Calculated properties

| Crystal | System | Functional | Remark | Result |
|---|---|---|---|---|
| 6-layer stack of BN in Ab Bc Ca Bc Ca Ab stacking | stacking sequence read from the bottom up, capital letters denote anions | r²SCAN+rVV10 | - | spacing between the facing atomic planes of layers 1 and 2 (from the bottom) 3.277 Å; spacing between the facing atomic planes of layers 2 and 3 (from the bottom) 3.263 Å; spacing between the facing atomic planes of layers 3 and 4 (from the bottom) 3.258 Å; spacing between the facing atomic planes of layers 4 and 5 (from the bottom) 3.261 Å; spacing between the facing atomic planes of layers 5 and 6 (from the bottom) 3.277 Å |
| a 6-layer stack of WS2 in AbA BcB CaC AbA BcB AbA stacking | sites lettered from the bottom, anions in capitals | optB86b-vdW | not checked against measurements | spacing between the facing atomic planes of layers 1 and 2 (from the bottom) 3.067 Å; spacing between the facing atomic planes of layers 2 and 3 (from the bottom) 3.066 Å; spacing between the facing atomic planes of layers 3 and 4 (from the bottom) 3.065 Å; spacing between the facing atomic planes of layers 4 and 5 (from the bottom) 3.065 Å; spacing between the facing atomic planes of layers 5 and 6 (from the bottom) 3.067 Å |
| a 3-layer stack of α-In2Se3 (fourfold side down) in AbBcA CaAbC BcCaB stacking | sites lettered from the bottom, anions in capitals | DFT (LDA) | not checked against measurements; rough, as the gap is nearly or fully closed | spacing between the facing atomic planes of layers 1 and 2 (from the bottom) 2.912 Å; spacing between the facing atomic planes of layers 2 and 3 (from the bottom) 2.912 Å |
| a 5-layer stack of H-MoTe2 in AbA CaC BcB CaC AbA stacking | sites lettered from the bottom, anions in capitals | rev-vdW-DF2 | not checked against measurements; sensitive to the choice of valence shells | spacing between the facing atomic planes of layers 1 and 2 (from the bottom) 3.439 Å; spacing between the facing atomic planes of layers 2 and 3 (from the bottom) 3.444 Å; spacing between the facing atomic planes of layers 3 and 4 (from the bottom) 3.444 Å; spacing between the facing atomic planes of layers 4 and 5 (from the bottom) 3.439 Å |